First-principles data

HISS predicts that interstitial O near the interface of amorphous HfO2 on amorphous In2O3 (2.5 Å into the amorphous HfO2 from interface 1, bonded to 2 Hf + 1 O at charge +2, bonded to 3 Hf at charge -2) (remark: one site in one model; a metastable level in HSE06; its depth differs with its charge; the same calculation in HSE06 missed its lab check) has a (+2/+1) charge transition level above the a-In2O3 VBM of 2.08 eV.